First-principles data

adsorbed layer of Cl atoms on Rh(100), surface cell area 1.16 nm²; rev-vdW-DF2 (remark: at best metastable in rev-vdW-DF2; lies above a mixture of thinner and denser layers in rev-vdW-DF2); work function for an areal density of 12.0 adsorbates per nm² 5.69 eV; layer-averaged Bader charge of the adsorbates at a surface density of 12.0 nm⁻² -0.28 e